| Formula | Symmetry | System | Method | Remark | Result | expt. |
|---|---|---|---|---|---|---|
| rock-salt CdTe | Fm-3m | -0.75% biaxial strain in the (111) plane | r²SCAN | - | lattice constant a 6.071 Å; density 7.127 g/cm³; mean distance to the nearest neighbour 3.035 Å; shortest distance from Cd to its first shell of neighbours 3.035 Å; longest distance from Cd to its first shell of neighbours 3.035 Å; strain normal to the (111) plane 0.803 % | unstrained CdTe (F-43m): density = 5.85 g/cm³ (300 K) |
| AgAlS2 | P3m1 | +4.5% shear strain between [1-100] and [0001] | GGA-PBEsol | doubtful | mean electron effective mass 0.38 m_e | - |
| InSbS2 | R3m | +0.75% biaxial strain in the (0001) plane | r2SCAN+rVV10 | doubtful | mean electron effective mass 0.29 m_e | - |
| Zn2SbNi3O8 | R-3m | - | r²SCAN | not the ground state | lattice constant a 5.897 Å; lattice constant c 14.86 Å; density 6.196 g/cm³; mean distance to the nearest neighbour 1.974 Å | - |